Calculated properties

NbNi4 in R-3m | PET-OMat-S (machine-learned potential) | compression modulus: 176 GPa